Within DFT-r2SCAN, Ba6IrAgAu2 [R3] is found to have a C11 of 30.5 GPa, a C12 of 15.2 GPa, a C13 of 14.5 GPa, a C33 of 29.2 GPa, a C44 of 11.1 GPa and a C14 of -0.8 GPa.
Within DFT-r2SCAN, MnPdPt4As [P4/mmm] is found to have a C11 of 281 GPa, a C12 of 182 GPa, a C13 of 155 GPa, a C33 of 264 GPa, a C44 of 72.0 GPa and a C66 of 115 GPa.
hexagonal Ca$_2$LaAu$_6$ [P6/mmm] was studied in DFT-r2SCAN, where its C11 equals 133 GPa, its C12 equals 119 GPa, its C13 equals 41.7 GPa, its C33 equals 66.6 GPa and its C44 equals 17.8 GPa.
orthorhombic IrGaAl$_2$ [Cmcm] was studied in DFT-r2SCAN, where its C44 equals 11.4 GPa, its C55 equals 92.4 GPa and its C66 equals 63.1 GPa.
monoclinic Ca$_2$AgSn$_3$ [Cm] was studied in DFT-r2SCAN, where its C11 equals 80.7 GPa, its C12 equals 43.2 GPa, its C13 equals 25.4 GPa, its C22 equals 74.8 GPa, its C23 equals 38.1 GPa and its C33 equals 70.0 GPa.
Within r2SCAN+U, tetragonal MnRhTaO$_6$ [P4$_2$nm] is found to have a C11 of 306 GPa, a C12 of 237 GPa, a C13 of 177 GPa, a C33 of 424 GPa, a C44 of 109 GPa and a C66 of 243 GPa.
Within DFT-r2SCAN, tetragonal Ba$_2$RhZn$_4$ [I4/mmm] is found to have a C11 of 96.9 GPa, a C12 of 19.2 GPa, a C13 of 14.4 GPa, a C33 of 63.1 GPa, a C44 of 5.0 GPa and a C66 of 14.5 GPa.
demicheleite-(I) (bismuth sulfoiodide) [Pnma] was studied in r2SCAN+rVV10, where its C44 equals 22.9 GPa, its C55 equals 5.2 GPa and its C66 equals 9.2 GPa.
Within r2SCAN+rVV10, CsNaS [P4/nmm] is found to have a C11 of 44.5 GPa, a C12 of 10.2 GPa, a C13 of 19.3 GPa, a C33 of 36.2 GPa, a C44 of 10.8 GPa and a C66 of 18.2 GPa.
Na2Cu5Si4O14 [P-1] was studied in DFT-r2SCAN, where its C11 equals 138 GPa, its C12 equals 60.0 GPa, its C13 equals 69.2 GPa, its C22 equals 119 GPa, its C23 equals 69.5 GPa and its C33 equals 225 GPa.
Within r2SCAN+U, monoclinic SnMoO$_2$ [P2/c] is found to have a C11 of 270 GPa, a C12 of 97.8 GPa, a C13 of 98.5 GPa, a C22 of 155 GPa, a C23 of 84.6 GPa and a C33 of 177 GPa.
orthorhombic Rb$_2$SOF$_4$ [Cmcm] was studied in DFT-r2SCAN (remark: elastically unstable), where its C44 equals 9.8 GPa, its C55 equals 18.8 GPa and its C66 equals -5.6 GPa.